formula & space group & functional & atomic volume [Å³ per atom] \\
\hline
KVF6 & R-3 & r2SCAN+rVV10 & 13 \\